Computed values

crystal, system, method, remark, "initial-state Si 2p BE with the defect minus that without it, for one atom 4.2 Å from the defect center [eV]", defect-induced Si 2p BE shift without final-state effects (mean of 5 atoms 4.4 Å from the defect center) [eV]
SiO2 on Si(111), "interstitial H (charge -1; 8.5 Å into the Si from the interface; nearest its centre are H at 0.0 Å, Si at 1.7 Å and Si at 2.4 Å) in a stack", PBEsol on HSE06 geometries, atoms' shifts narrowly missed their lab check; one small model of the interface, -0.58, -0.28